formula	system	functional	zero-point vibrational energy (ZPVE) [eV]
gaseous InHFCl⁻	doublet, anion of: chlorofluorohydridoindium	ωB97X-D3(BJ)	0.205